{"formula": "clean InN(000-1)-2×2 with In adatoms", "case": "reaction N2H4(g) → NH2* + NH2* (dissociative adsorption; NH2 goes to the In adatom and NH2 to the N rest atom) at an adatom and the nearest rest atom (bare In and bare N), 1.30 nm² cell", "xc": "r2SCAN+rVV10", "transition-state interatomic distance of the N–In bond made in the reaction [Å]": 2.18, "R(N-N) in the transition-state geometry, new bond [Å]": 2.22, "TS bond length of the N–N bond that is cleaved [Å]": 1.90, "lower bound on the magnitude of the imaginary frequency at the transition state [cm-1]": 422}